DFT results

Calculations on InGaPAs [P3m1, No. 156] (+1.2% biaxial strain in the (0001) plane) with hybrid DFT (HSE06) yield a theoretical smallest direct gap of 0.595 eV.